Task: estimate the r²SCAN result for a Ga atom (bonded to 4 O; 3.79 Å from the defect) at an O vacancy (charge +2; the missing O was bonded to 1 In, 1 Ga and 2 Zn; nearest metals Zn at 2.4 Å, In at 2.5 Å, Zn at 2.7 Å, Zn at 2.9 Å and Ga at 3.0 Å) in amorphous oxide with a metal composition of In:Ga:Zn = 1:1:2 (remark: not checked against measurements; a learned potential made the glass; includes a lasting rearrangement of the glass; without the cell's charged background, about 0.2 eV higher per unit of positive charge; with the core hole its sign may differ).
Answer: Ga 1s binding energy shift in the initial-state approximation, relative to the Ga mean in the pristine film -0.17 eV and initial-state chemical shift of the Ga 1s XPS binding energy from the same atom's defect-free value -0.09 eV

Q: What does r²SCAN give for a Ga atom (bonded to 4 O; 3.75 Å from the defect) at an O vacancy holding one H (charge -1; as H on metal; the missing O was bonded to 2 In and 1 Zn; nearest metals In at 2.0 Å, Zn at 2.3 Å, In at 2.5 Å, Ga at 2.8 Å and Ga at 3.4 Å) in amorphous oxide with a metal composition of In:Ga:Zn = 3:2:1 (remark: not checked against measurements; a learned potential made the glass; it may ionize in a larger cell; metals trap two of the electrons, and in HSE06 such forms are almost never as stable as charge +1; without the cell's charged background, about 0.2 eV higher per unit of positive charge; with the core hole its sign may differ)?
A: The Ga 1s binding energy shift in the initial-state approximation, relative to the Ga mean in the pristine film is 0.09 eV and the initial-state chemical shift of the Ga 1s XPS binding energy from the same atom's defect-free value is 0.11 eV.

Q: What does r²SCAN give for a Ga atom (bonded to 5 O; to 6 O without the defect; 3.74 Å from the defect) at interstitial H (charge -1; as H on metal; nearest metals Zn at 1.7 Å, Zn at 1.8 Å, In at 2.2 Å, Zn at 2.5 Å and In at 3.2 Å) in amorphous InGaZnO4 (a-InGaZnO4) (remark: not checked against measurements; a learned potential made the glass; usually not the lowest form at this charge; without the cell's charged background, about 0.2 eV higher per unit of positive charge; with the core hole its sign may differ)?
A: The Ga 1s binding energy shift in the initial-state approximation, relative to the Ga mean in the pristine film is -0.03 eV and the initial-state chemical shift of the Ga 1s XPS binding energy from the same atom's defect-free value is -0.06 eV.

Task: estimate the r²SCAN result for a Ga atom (bonded to 4 O; 3.56 Å from the defect) at an O vacancy (charge +2; the missing O was bonded to 1 In, 1 Ga and 2 Zn; nearest metals Zn at 1.9 Å, In at 2.4 Å, Zn at 2.8 Å, Ga at 2.8 Å and Ga at 3.6 Å) in amorphous oxide with a metal composition of In:Ga:Zn = 2:1:1 (remark: not checked against measurements; a learned potential made the glass; includes a lasting rearrangement of the glass; without the cell's charged background, about 0.2 eV higher per unit of positive charge; with the core hole its sign may differ).
Answer: Ga 1s binding energy shift in the initial-state approximation, relative to the Ga mean in the pristine film 0.10 eV and initial-state chemical shift of the Ga 1s XPS binding energy from the same atom's defect-free value 0.06 eV

Task: estimate the r²SCAN result for a Ga atom (bonded to 5 O; 2.67 Å from the defect) at interstitial H (charge +1; as a hydroxyl; nearest metals In at 2.5 Å, Zn at 2.5 Å, Zn at 2.5 Å, Ga at 2.7 Å and Ga at 3.0 Å) in amorphous oxide with a metal composition of In:Ga:Zn = 3:1:2 (remark: not checked against measurements; a learned potential made the glass; without the cell's charged background, about 0.2 eV higher per unit of positive charge; with the core hole its sign may differ).
Answer: Ga 1s binding energy shift in the initial-state approximation, relative to the Ga mean in the pristine film 0.49 eV and initial-state chemical shift of the Ga 1s XPS binding energy from the same atom's defect-free value 0.30 eV

Q: What does r²SCAN give for a Ga atom (bonded to 4 O; 3.56 Å from the defect) at an O vacancy (charge +2; the missing O was bonded to 1 In and 2 Ga; nearest metals In at 2.1 Å, Ga at 2.3 Å, Ga at 2.5 Å, Ga at 2.6 Å and Ga at 3.5 Å) in amorphous oxide with a metal composition of In:Ga:Zn = 2:3:1 (remark: not checked against measurements; a learned potential made the glass; without the cell's charged background, about 0.2 eV higher per unit of positive charge; with the core hole its sign may differ)?
A: The Ga 1s binding energy shift in the initial-state approximation, relative to the Ga mean in the pristine film is 0.23 eV and the initial-state chemical shift of the Ga 1s XPS binding energy from the same atom's defect-free value is 0.22 eV.

Q: What does r²SCAN give for a Ga atom (neighbours O at 1.87, 1.92, 1.93, 1.93 and 2.00 Å; nearest metal In at 2.96 Å) in amorphous oxide with a metal composition of In:Ga:Zn = 4:1:1 (quenched structure 3, no defects) (remark: not checked against measurements; a learned potential made the glass)?
A: The Ga 1s binding energy shift in the initial-state approximation, relative to the Ga mean in the pristine film is -0.08 eV.

Task: estimate the r²SCAN result for a Ga atom (bonded to 5 O; 3.90 Å from the defect) at an O vacancy holding one H (charge -1; as H on metal; the missing O was bonded to 3 Ga; nearest metals Ga at 1.7 Å, Ga at 1.8 Å, Ga at 2.5 Å, Ga at 3.0 Å and Ga at 3.7 Å) in amorphous Ga2O3 (remark: not checked against measurements; a learned potential made the glass; metals trap two of the electrons, and in HSE06 such forms are almost never as stable as charge +1; without the cell's charged background, about 0.2 eV higher per unit of positive charge; with the core hole its sign may differ).
Answer: Ga 1s binding energy shift in the initial-state approximation, relative to the Ga mean in the pristine film -0.31 eV and initial-state chemical shift of the Ga 1s XPS binding energy from the same atom's defect-free value -0.03 eV

Q: What does r²SCAN give for a Ga atom (bonded to 4 O; 2.82 Å from the defect) at an O vacancy holding two H (charge +2; as one H on metal and a hydroxyl; the missing O was bonded to 2 In and 2 Ga; nearest metals Ga at 1.8 Å, Ga at 2.2 Å, In at 2.4 Å, In at 2.5 Å and Zn at 3.5 Å) in amorphous oxide with a metal composition of In:Ga:Zn = 4:2:3 (remark: not checked against measurements; a learned potential made the glass; without the cell's charged background, about 0.2 eV higher per unit of positive charge; with the core hole its sign may differ)?
A: The Ga 1s binding energy shift in the initial-state approximation, relative to the Ga mean in the pristine film is 0.09 eV and the initial-state chemical shift of the Ga 1s XPS binding energy from the same atom's defect-free value is 0.21 eV.

Task: estimate the r²SCAN result for a Ga atom (neighbours O at 1.85, 1.91 and 1.91 Å; H at 1.60 Å; nearest metal Zn at 2.84 Å; 1.6 Å from the defect) at an O vacancy holding one H (charge +1; as H on metal; the missing O was bonded to 1 Ga and 3 Zn; nearest metals Ga at 1.7 Å, Zn at 2.1 Å, Zn at 2.4 Å, Zn at 2.8 Å and Zn at 3.3 Å) in amorphous In-Ga-Zn oxide (In:Ga:Zn = 1:3:6) (remark: not checked against measurements; a learned potential made the glass; without the cell's charged background, about 0.2 eV higher per unit of positive charge; with the core hole its sign may differ).
Answer: Ga 1s binding energy shift in the initial-state approximation, relative to the Ga mean in the pristine film 0.61 eV and initial-state chemical shift of the Ga 1s XPS binding energy from the same atom's defect-free value 0.30 eV

Task: estimate the r²SCAN result for a Ga atom (bonded to 4 O; 3.73 Å from the defect) at interstitial H (charge +1; as a hydroxyl; nearest metals Ga at 2.4 Å, In at 2.4 Å, Ga at 2.6 Å, Ga at 2.6 Å and In at 2.8 Å) in amorphous In-Ga-O with In:Ga = 2:1 (remark: not checked against measurements; a learned potential made the glass; includes a lasting rearrangement of the glass; without the cell's charged background, about 0.2 eV higher per unit of positive charge; with the core hole its sign may differ).
Answer: Ga 1s binding energy shift in the initial-state approximation, relative to the Ga mean in the pristine film 0.00 eV and initial-state chemical shift of the Ga 1s XPS binding energy from the same atom's defect-free value -0.11 eV

Task: estimate the r²SCAN result for a Ga atom (with a share of the trapped electrons; neighbours O at 1.86, 1.87 and 1.96 Å; nearest metal Zn at 2.47 Å; 4.33 Å from the defect) at an O vacancy holding one H (charge -1; as H on metal; the missing O was bonded to 2 In and 2 Zn; nearest metals Zn at 2.0 Å, In at 2.1 Å, In at 2.3 Å, Zn at 2.4 Å and Ga at 2.7 Å) in amorphous oxide with a metal composition of In:Ga:Zn = 2:1:2 (remark: not checked against measurements; a learned potential made the glass; it may ionize in a larger cell; metals trap two of the electrons, and in HSE06 such forms are almost never as stable as charge +1; without the cell's charged background, about 0.2 eV higher per unit of positive charge; with the core hole its sign may differ).
Answer: Ga 1s binding energy shift in the initial-state approximation, relative to the Ga mean in the pristine film -0.01 eV and initial-state chemical shift of the Ga 1s XPS binding energy from the same atom's defect-free value 0.01 eV

Task: estimate the r²SCAN result for a Ga atom (bonded to 4 O; 3.73 Å from the defect) at an O vacancy holding one H (charge -1; as H on metal; the missing O was bonded to 2 Ga and 1 Zn; nearest metals Ga at 1.9 Å, Zn at 1.9 Å, Ga at 2.4 Å, Zn at 3.2 Å and Ga at 3.3 Å) in amorphous Ga-Zn-O with Ga:Zn = 1:1 (remark: not checked against measurements; a learned potential made the glass; metals trap two of the electrons, and in HSE06 such forms are almost never as stable as charge +1; without the cell's charged background, about 0.2 eV higher per unit of positive charge; with the core hole its sign may differ).
Answer: Ga 1s binding energy shift in the initial-state approximation, relative to the Ga mean in the pristine film 0.14 eV and initial-state chemical shift of the Ga 1s XPS binding energy from the same atom's defect-free value 0.04 eV

Task: estimate the r²SCAN result for a Ga atom (bonded to 5 O; 3.75 Å from the defect) at interstitial H (charge -1; as a hydroxyl; nearest metals Zn at 2.4 Å, In at 2.6 Å, In at 2.7 Å, In at 2.7 Å and In at 2.8 Å) in amorphous In-Ga-Zn oxide (In:Ga:Zn = 5:1:3) (remark: not checked against measurements; a learned potential made the glass; it may ionize in a larger cell; metals trap two of the electrons, and in HSE06 such forms are almost never as stable as charge +1; without the cell's charged background, about 0.2 eV higher per unit of positive charge; with the core hole its sign may differ).
Answer: Ga 1s binding energy shift in the initial-state approximation, relative to the Ga mean in the pristine film 0.10 eV and initial-state chemical shift of the Ga 1s XPS binding energy from the same atom's defect-free value -0.11 eV

Task: estimate the r²SCAN result for a Ga atom (bonded to 5 O; 3.84 Å from the defect) at an O vacancy holding two H (charge +2; as one H on metal and a hydroxyl; the missing O was bonded to 3 Ga; nearest metals Ga at 1.6 Å, Ga at 2.0 Å, Ga at 2.3 Å, Zn at 3.1 Å and Ga at 3.2 Å) in amorphous Ga-Zn oxide (Ga:Zn = 2:1) (remark: not checked against measurements; a learned potential made the glass; without the cell's charged background, about 0.2 eV higher per unit of positive charge; with the core hole its sign may differ).
Answer: Ga 1s binding energy shift in the initial-state approximation, relative to the Ga mean in the pristine film 0.37 eV and initial-state chemical shift of the Ga 1s XPS binding energy from the same atom's defect-free value 0.43 eV

Task: estimate the r²SCAN result for a Ga atom (bonded to 5 O; 2.44 Å from the defect) at interstitial H (charge -1; as a hydroxyl; nearest metals Ga at 2.4 Å, Ga at 2.4 Å, Ga at 2.5 Å, In at 2.7 Å and In at 2.9 Å) in amorphous oxide with a metal composition of In:Ga:Zn = 1:4:1 (remark: not checked against measurements; a learned potential made the glass; metals trap two of the electrons, and in HSE06 such forms are almost never as stable as charge +1; includes a lasting rearrangement of the glass; without the cell's charged background, about 0.2 eV higher per unit of positive charge; with the core hole its sign may differ).
Answer: Ga 1s binding energy shift in the initial-state approximation, relative to the Ga mean in the pristine film 0.01 eV and initial-state chemical shift of the Ga 1s XPS binding energy from the same atom's defect-free value -0.22 eV

Q: What does r²SCAN give for a Ga atom (bonded to 4 O; 3.86 Å from the defect) at interstitial H (charge +1; as a hydroxyl; nearest metals Ga at 2.4 Å, Zn at 2.5 Å, Zn at 2.5 Å, Zn at 2.6 Å and Zn at 2.8 Å) in amorphous Ga-Zn oxide (Ga:Zn = 1:2) (remark: not checked against measurements; a learned potential made the glass; includes a lasting rearrangement of the glass; without the cell's charged background, about 0.2 eV higher per unit of positive charge; with the core hole its sign may differ)?
A: The Ga 1s binding energy shift in the initial-state approximation, relative to the Ga mean in the pristine film is 0.41 eV and the initial-state chemical shift of the Ga 1s XPS binding energy from the same atom's defect-free value is 0.07 eV.

Q: What does r²SCAN give for a Ga atom (bonded to 4 O; 3.12 Å from the defect) at an O vacancy holding one H (charge -1; as H on metal; the missing O was bonded to 1 In and 2 Ga; nearest metals Ga at 1.8 Å, Ga at 2.0 Å, Ga at 2.8 Å, In at 3.0 Å and Zn at 3.3 Å) in amorphous In-Ga-Zn oxide (In:Ga:Zn = 1:3:2) (remark: not checked against measurements; a learned potential made the glass; metals trap two of the electrons, and in HSE06 such forms are almost never as stable as charge +1; includes a lasting rearrangement of the glass; without the cell's charged background, about 0.2 eV higher per unit of positive charge; with the core hole its sign may differ)?
A: The Ga 1s binding energy shift in the initial-state approximation, relative to the Ga mean in the pristine film is 0.02 eV and the initial-state chemical shift of the Ga 1s XPS binding energy from the same atom's defect-free value is -0.19 eV.

Task: estimate the r²SCAN result for a Ga atom (bonded to 4 O; 3.81 Å from the defect) at interstitial H (charge -1; as H on metal; nearest metals In at 1.8 Å, In at 2.6 Å, In at 3.2 Å, In at 3.4 Å and Ga at 3.4 Å) in amorphous oxide with a metal composition of In:Ga:Zn = 1:2:1 (remark: not checked against measurements; a learned potential made the glass; usually not the lowest form at this charge; without the cell's charged background, about 0.2 eV higher per unit of positive charge; with the core hole its sign may differ).
Answer: Ga 1s binding energy shift in the initial-state approximation, relative to the Ga mean in the pristine film 0.23 eV and initial-state chemical shift of the Ga 1s XPS binding energy from the same atom's defect-free value -0.05 eV

Task: estimate the r²SCAN result for a Ga atom (bonded to 4 O; 3.15 Å from the defect) at interstitial H (charge -1; as H on metal; nearest metals Ga at 1.5 Å, In at 1.9 Å, In at 3.1 Å, Ga at 3.2 Å and Ga at 3.2 Å) in amorphous In-Ga oxide (In:Ga = 1:1) (remark: not checked against measurements; a learned potential made the glass; usually not the lowest form at this charge; without the cell's charged background, about 0.2 eV higher per unit of positive charge; with the core hole its sign may differ).
Answer: Ga 1s binding energy shift in the initial-state approximation, relative to the Ga mean in the pristine film 0.01 eV and initial-state chemical shift of the Ga 1s XPS binding energy from the same atom's defect-free value -0.43 eV

Task: estimate the r²SCAN result for a Ga atom (bonded to 4 O; 3.00 Å from the defect) at interstitial H (charge -1; as a hydroxyl; nearest metals In at 2.6 Å, Ga at 2.8 Å, Ga at 2.8 Å, In at 2.9 Å and Ga at 3.0 Å) in amorphous In-Ga-O with In:Ga = 3:1 (remark: not checked against measurements; a learned potential made the glass; it may ionize in a larger cell; metals trap two of the electrons, and in HSE06 such forms are almost never as stable as charge +1; without the cell's charged background, about 0.2 eV higher per unit of positive charge; with the core hole its sign may differ).
Answer: Ga 1s binding energy shift in the initial-state approximation, relative to the Ga mean in the pristine film 0.03 eV and initial-state chemical shift of the Ga 1s XPS binding energy from the same atom's defect-free value -0.11 eV